Simulation summary

With r2SCAN with HSE06 band edges, we obtain for Li_Sr in ordered Sr0.2Ca0.8O in #12 (at the defect's most favorable μ limit) (remark: further charges may be stable) a formation energy (EF = Eg/2) of -0.14 eV.
Calculations on N_O in SrO2 in #15 (atomic chemical potentials pinned by the products of host decomposition) with r2SCAN with HSE06 band edges yield a formation energy (EF = Eg/2) of 2.67 eV.